Calculated properties

| crystal | space group | system | method | remark | γ$_{surf}$ [J/m2] |
|---|---|---|---|---|---|
| Ti$_5$Ge (titanium germanide) | Cmmm | (001) facet | DFT (r2SCAN) | - | 1.77 |
| Sr8P5F | I-4 | (100) surface | r²SCAN+rVV10 | - | 0.88 |
| Ti$_3$TaN$_2$ (titanium tantalum nitride) | P2$_1$/m | (021) facet | DFT (r2SCAN) | - | 2.56 |
| calcite-type ScBO3 | R-3c | (10-17) surface | DFT (r2SCAN) | - | 1.21 |
| HgGeS | Pmmn | (021) facet | r²SCAN+rVV10 | - | 0.32 |
| langasite-type Sr$_3$Fe$_3$TaSi$_2$O$_{14}$ | - | (11$\bar{2}$0) facet | DFT (r2SCAN) | may be polar | 1.15 |
| Er2Rh3Ga5 | Ibam | (010) surface | DFT (r2SCAN) | - | 1.50 |
| Sr5Sn2As6 | Pbam | (110) surface | DFT (r2SCAN) | - | 0.67 |
| La2GaN3 | C2/c | (11-1) surface | r²SCAN+rVV10 | - | 1.43 |
| IrB | P-6m2 | (20-21) surface | DFT (PBEsol) | - | 2.32 |
| HfCuGe$_2$ (hafnium copper germanide) | P4/nmm | (103) facet | DFT (r2SCAN) | - | 1.53 |
| In$_4$PbBi$_3$ intermetallic | I4/mcm | (310) facet | r²SCAN+rVV10 | - | 0.50 |
| Mg$_3$V$_2$O$_8$ (magnesium orthovanadate) | Cmce | (131) facet | DFT (r2SCAN) | - | 0.96 |
| Cs4MgF6 | R-3c | (12-32) surface | r²SCAN+rVV10 | - | 0.38 |
| BiGa3(NO2)4(NO3)16 | I-4 | (121) surface | r²SCAN+rVV10 | may be polar | 0.26 |
| ThPb$_3$ intermetallic | Pm$\bar{3}$m | (110) facet | DFT (r2SCAN) | - | 0.62 |
| BaTl2Sb | P4/mmm | (111) surface | r²SCAN+rVV10 | perhaps lowered by a distortion | 0.45 |
| Ti$_3$CSb | Cmcm | (010) facet | DFT (r2SCAN) | - | 1.40 |
| ZnSn(BO$_3$)$_2$ | R$\bar{3}$ | (0001) facet | r²SCAN+rVV10 | may be polar | 2.44 |
| Zr$_2$SeS$_2$ | Fddd | (100) facet | DFT (r2SCAN) | - | 0.52 |
| MnCo$_5$Ga$_6$ intermetallic | Immm | (112) facet | DFT (r2SCAN) | - | 1.62 |
| MnCl$_2$ (manganese(II) chloride) | P$\bar{3}$m1 | (0001) facet | DFT (r2SCAN) | - | 0.02 |
| V$_6$PdGa intermetallic | Pm$\bar{3}$ | (312) facet | DFT (r2SCAN) | - | 2.42 |
| Li2Mg2Ag5 | P-1 | (10-2) surface | DFT (r2SCAN) | - | 0.82 |